- Ru1 Sc2 Sn1 [#123]: PBEsol phonon-limited resistivity at 300 K 22 μΩ cm
- C2 Nb2 Ti1 [#166]: HSE03 density of states within about 0.2 eV of the Fermi level 0.219 states/eV per atom
- ordered Ge<sub>0.75</sub>Si<sub>0.25</sub>O<sub>2</sub> [#47]: r2SCAN lattice constant a 2.827 Å, lattice constant b 6.146 Å, lattice constant c 6.183 Å, density 5.781 g/cm³, mean distance to the nearest neighbour 1.844 Å
- SrKTlO2 [C2/m]: rVV10 transverse speed of sound in a polycrystal 1.920 km/s, elastic Debye temperature 229.4 K
- Ga1 In1 Mo2 O8 [#44]: PBEsol bulk modulus 207 GPa
- PbWF6 [R-3]: r2SCAN (remark: without LO-TO splitting) top optical phonon 568 cm-1
- Ag1 Zn2 Zr3 [#99]: PBEsol volume 18 Å³/atom
- RbKPdBr4 [Pmmm], +2.25% shear strain between [001] and [100]: r2SCANh theoretical smallest direct gap 2.320 eV
- Ga1 La1 Se2 [#4], pressure: 2 GPa: HSE06 lowest optical phonon at the zone centre (negative if imaginary) 45.01 cm⁻¹
- Rb2Li2SeTe [P4mm]: r2SCAN volume 30 Å³/atom
- Ag1 Cu1 Sr2 [#160]: MACE-MPA-0 (machine-learned potential) bulk modulus 19 GPa
- Cu1 Ru1 Sc1 Zr1 [#99]: r2SCAN+rVV10 volume 17 Å³/atom